Calculated properties

Calculations on thortveitite-type Zn2V2O7 (+3% biaxial strain in the (010) plane) with AM05+U yield a hole conductivity effective mass (directional harmonic mean) of 1.675 m_0. Calculations on 21R-SiC [No. 160] (+1% biaxial strain in the (11-20) plane) with GFN1-xTB (tight binding) yield a hole conductivity effective mass (directional harmonic mean) of 0.970 m_0, a ΔE vs. the undeformed cell of 3.147 meV/atom and an average of the two in-plane principal stresses (tension taken as positive) of 4.423 GPa. In experiments on unstrained SiC (6H, P63mc), the hole mass is 1 m_e. With DFT-PBE, we obtain for La2LuInO6 [R3] a hole conductivity effective mass (directional harmonic mean) of 1.850 m_0. Calculations on Ga5AlN6 [P31m] (-2% uniaxial strain along [11-20]) with DFT-PBE yield a hole conductivity effective mass (directional harmonic mean) of 0.485 m_0, a ΔE vs. the undeformed cell of 4.185 meV/atom and an applied uniaxial stress (σ > 0 for tension) of -5.669 GPa. With DFT-r2SCAN, we obtain for WMoS2Te2 [Cm] a hole conductivity effective mass (directional harmonic mean) of 1.351 m_0. With DFT-PBEsol, we obtain for Y2In2AlN5 [R-3m] (+3% biaxial strain in the (0001) plane) a hole conductivity effective mass (directional harmonic mean) of 0.666 m_0, a ΔE vs. the undeformed cell of 25.76 meV/atom and an average of the two in-plane principal stresses (tension taken as positive) of 10.68 GPa. Calculations on Mg2SnGeO6 [No. 146] with vdW-DF-C09 yield a hole conductivity effective mass (directional harmonic mean) of 1.886 m_0. With GLLB-SC, we obtain for Sn2GeSi7 [No. 8] (-2% biaxial strain in the (010) plane) a hole conductivity effective mass (directional harmonic mean) of 0.208 m_0.